[r2SCAN] tetragonal Mn2Si (No. 139): density = 6.38 g/cm³, energy above competing phases = 141 meV/atom, cohesive energy = 3.91 eV/atom, states at Fermi level = 0.30 per eV per atom [measured: Mn2Si (phase not stated): density = 6.2 g/cm³ (288 K)]
[r2SCAN+rVV10] monoclinic Sn6InCd6Ag14GdTe14Se14 (No. 5): shear modulus = 12 GPa, Young's modulus = 33 GPa
[r2SCAN+rVV10] monoclinic In15Ag16GdSe16S16 (No. 3) (remark: the magnetic order is undecided): largest atomic moment = 6.97 μB, magnetisation = 0.05 T, lead of parallel spins over the best other order = 0.0 meV per magnetic atom
[r2SCAN] tetragonal MoTh2O5 (110) surface (No. 87): surface energy = 1.65 J/m²
[RPA, on RPBE's structures] tetragonal AlPd2Mg2 (001) surface (No. 139), sites: 2: adsorption energy of H in the RPA = -0.05 eV, adsorption energy of CO in the RPA = -0.28 eV, adsorption energy of H less that of CO in the RPA = 0.22 eV
[r2SCAN] HfPd (Pm-3m): volume = 18.1 Å³ per atom
[r2SCAN] orthorhombic AlPrBaO4 (No. 19): shear modulus = 62 GPa, Young's modulus = 157 GPa
[r2SCAN+rVV10] monoclinic AlInLiSbN4 (No. 7): volume = 12.8 Å³ per atom
[r2SCAN with the RPA's correction] hexagonal Al2Pt3Sr (No. 191), neutral Pt vacancy defect (VPt): energy of a vacancy of Pt with the RPA's correction = 2.53 eV
[r2SCAN] monoclinic GeWO4 (No. 14): density = 6.67 g/cm³, cohesive energy = 5.81 eV/atom
[G0W0@r2SCAN (with r2SCAN's spin-orbit coupling added)] monoclinic Al6Ga5Mg2Li11O24 (No. 12): calculated least direct gap by G0W0 with spin-orbit coupling = 8.11 eV, calculated excess of the least direct gap over the band gap by G0W0 with spin-orbit coupling = 0.00 eV
[r2SCAN] orthorhombic Pt3BaO6 (No. 65): bulk modulus = 188 GPa
[r2SCAN] LiTi9Ta4NS25 (P3): density = 4.08 g/cm³, energy above competing phases = 16 meV/atom, cohesive energy = 5.28 eV/atom, states at Fermi level = 0.36 per eV per atom
[r2SCAN+rVV10] orthorhombic Ni3Na2Ge5 (100) surface (No. 72), without spin polarization: work function = 2.95 eV
[r2SCAN+U] triclinic Fe8MoO28P7 (No. 1): largest atomic moment = 3.45 μB, magnetisation = 0.00 T, lead of parallel spins over the best other order = -11 meV per magnetic atom
[r2SCAN+rVV10] orthorhombic BiCs3O4 (No. 62): energy of formation = -1.44 eV per atom
[r2SCAN+U] monoclinic Cr3Cs8TeO16 (No. 6): calculated least direct gap = 3.52 eV, calculated band gap with spin-orbit coupling = 3.52 eV
[r2SCANh] monoclinic Ga16La8O35Se (No. 12): calculated band gap with spin-orbit coupling = 3.63 eV, energy above competing phases = 110 meV/atom
[r2SCAN+rVV10] tetragonal MgK2SiS4 (No. 132): net moment = 0.00 μB per atom
[r2SCAN] monoclinic monocalcium gallate: depth of the self-trapped hole's level = 2.87 eV, hole self-trapping energy = 1.22 eV
[r2SCAN] tetragonal Al2Ga4MnTa (No. 129): bulk modulus = 98 GPa
[r2SCAN] orthorhombic Ti12Zn5LiO30 (No. 38): density = 4.21 g/cm³, energy above competing phases = 46 meV/atom, cohesive energy = 6.01 eV/atom, states at Fermi level = 0.26 per eV per atom
[r2SCAN] tetragonal TaTiC2 (No. 141): volume = 10.7 Å³ per atom
[r2SCAN+rVV10] K6Bi2O (R-3), (2-1-13) surface: surface energy = 0.32 J/m²
[r2SCAN] ZrSi2-type hafnium digermanide (021) surface: surface energy = 1.05 J/m²
[r2SCAN] monoclinic WTi2O7 (No. 12): density = 5.15 g/cm³, energy above competing phases = 84 meV/atom, cohesive energy = 6.56 eV/atom
[HSEsol] Ba23HgSb8(BO3)8 (P3m1): calculated band gap with spin-orbit coupling = 1.21 eV, density = 5.20 g/cm³, energy above competing phases = 14 meV/atom
[r2SCAN+rVV10] trigonal CdCaSe2 (No. 156): energy of formation = -1.42 eV per atom
[r2SCAN+rVV10] triclinic MgRb4O3 (No. 2): volume = 20.2 Å³ per atom
[r2SCAN] orthorhombic Be5Rh6Ti (No. 65): density = 8.72 g/cm³, energy above competing phases = 2 meV/atom, cohesive energy = 5.42 eV/atom, states at Fermi level = 0.32 per eV per atom
[r2SCAN] orthorhombic Zn2CuSr3Si3 (302) surface (No. 63): work function = 3.49 eV
[r2SCAN] orthorhombic GaLa3N (010) surface (No. 74): surface energy = 0.83 J/m²